We ran PBEsol on CoRh2Ir (I-4m2) and found that its total magnetic moment per atom is 0.5 μ_B/atom.